First-principles data

Task: estimate the r2SCAN shifted to the HSE06 gap result for Tl6CdF8 [R-3, #148].
Answer: n_∞ 1.95, electronic dielectric constant 3.82, index of refraction at 589 nm 2.03, birefringence Δn at long wavelengths 0.079, birefringence at a wavelength of 589 nm 0.106 and Abbe value 17

Task: estimate the r2SCAN+rVV10 shifted to the HSE06 gap result for C12H11CuIN3O [P-1, #2].
Answer: n_∞ 1.87, electronic dielectric constant 3.51, index of refraction at 589 nm 1.95, birefringence Δn at long wavelengths 0.152, birefringence at a wavelength of 589 nm 0.171 and Abbe value 11